CaFeSn₃ in I4mm, No. 107 by r²SCAN (remark: doubtful: it includes the strain energy of another functional's geometry) -> ΔHf -0.11 eV atom⁻¹
Pt₁₂Si₃Ge in Cm, No. 8 by r²SCAN -> ΔHf -0.47 eV atom⁻¹
Ru3Al2B2 in Cmmm by vdW-DF3-opt2 (remark: doubtful: it includes the strain energy of another functional's geometry) -> ΔHf -0.45 eV atom⁻¹
Sn₂Pb₃STe₄ in Imm2, No. 44 by r²SCAN -> ΔHf -0.43 eV atom⁻¹
ScRhCoSi₂ in I4̄m2, No. 119 by optPBE-vdW (remark: doubtful: it includes the strain energy of another functional's geometry) -> ΔHf -0.82 eV atom⁻¹
Sr₂IrN₂ in I4/mmm, No. 139 by HSE06 (remark: doubtful: it includes the strain energy of another functional's geometry) -> ΔHf -0.51 eV atom⁻¹
Hf2RuZn in P4/mmm by PET-MAD-S 1.6 (machine-learned potential) -> ΔHf -0.48 eV atom⁻¹
Pt₈Ni in I4/mmm, No. 139 by PET-OMat-S (machine-learned potential) -> ΔHf -0.03 eV atom⁻¹
NbV₃As₄Te₄ in C2, No. 5 by r²SCAN -> ΔHf -0.39 eV atom⁻¹
Mo₂MnV₂Co in C2/m, No. 12 by GGA-PBEsol -> ΔHf -0.07 eV atom⁻¹
Bi₂Ti₂O₇ in C2/m, No. 12 by r²SCAN -> ΔHf -2.39 eV atom⁻¹
BaO₆Cl₂ in Fdd2, No. 43 by HSE06 (remark: doubtful) -> ΔHf -0.76 eV atom⁻¹; vs measured: BaO6Cl2 (phase not stated): formation enthalpy -181.7 kcal/mol, or -0.8755 eV/atom (298 K)